Computed values

ordered CdAs₀.₇₅P₁.₂₅ (P2) | r2SCANh (remark: doubtful: it includes the strain energy of another functional's geometry) | energy of mixing from CdAs2 and CdP2 in the I4122 structure: 17.80 meV/atom
ordered CdAs₀.₂₅P₁.₇₅ (P2) | HSE06 (remark: doubtful: it includes the strain energy of another functional's geometry) | energy of mixing from CdAs2 and CdP2 in the I4122 structure: 7.053 meV/atom